First-principles data

Zr2PtPdAl2 (P-6m2) by r²SCAN -> lowest optical phonon at the zone centre (negative if imaginary) 53.38 cm⁻¹
ZrAu2Al (Immm, No. 71) by HSE03 -> calculated band gap 0.0 eV
NaLiMgS2 (P3m1, No. 156) by PET-OMat-S (machine-learned potential) -> volume 20 Å³ per atom
ScRhZn2Cd2 (Imm2) by PET-OMAD-S (machine-learned potential) (remark: doubtful: the cell and its end members may not have kept one structure) -> energy of mixing from ScRhZn4 and ScRhCd4 in the F-43m structure 38.49 meV/atom